Simulation summary

Compound, Space group, Case, Functional, Maximum long-time d-shell magnetic moment in the paramagnetic phase [μB], Maximum short-time (τ = 0) d-shell moment [μB], Mass enhancement factor
Co2Pt2NiAl5, Amm2, +2.4% uniaxial strain along [010], PBEsol+DMFT, 0.284, 1.358, 1.355